First-principles data

MnFe2PdCo2 intermetallic in P4mm by LDA (remark: doubtful: it includes the strain energy of another functional's geometry) → formation energy 0.17 eV per atom
Fe5Pb2Ge in I4/mmm by PBEsol → formation energy 0.47 eV per atom
Zr5Se6Te4 in P-3m1 by rVV10 → formation energy -1.12 eV per atom
TaNb2SiGe in Pmc21 by r2SCAN → formation energy -0.58 eV per atom
CaZnTi4O8 (calcium zinc titanium oxide) in Amm2 by r2SCAN → formation energy -2.94 eV per atom
LaYAl2O6 in Imm2 by r²SCAN+rVV10 → formation energy -3.74 eV per atom
ZnNbF6 in Fm-3m by rSCAN (remark: doubtful: it includes the strain energy of another functional's geometry) → formation energy -2.88 eV per atom
CaAuBi intermetallic in P4/nmm by PBEsol → formation energy -0.62 eV per atom
SrSnSe2 in Pmc21 by PBEsol → formation energy -1.25 eV per atom
Mn2Ru2PdPt5Ni6 in Fmm2 by PET-OMat-S (machine-learned potential) → formation energy -0.09 eV per atom
RuNi2Cu2Al5 intermetallic in P4mm by optB88-vdW (remark: doubtful: it includes the strain energy of another functional's geometry) → formation energy -0.48 eV per atom
YCoF6 in R-3 by r2SCAN → formation energy -3.24 eV per atom
Zn2SnSSe2 in Imm2 by LAK (remark: doubtful: it includes the strain energy of another functional's geometry) → formation energy -0.42 eV per atom
Ti5Au intermetallic in C2/m by SG4 (remark: doubtful: it includes the strain energy of another functional's geometry) → formation energy -0.15 eV per atom
Rh2PbAs (rhodium lead arsenide) in Pmc21 by TM (remark: doubtful: it includes the strain energy of another functional's geometry) → formation energy -0.25 eV per atom
Na2BeGeP2 in P3m1 by r2SCAN → formation energy -0.46 eV per atom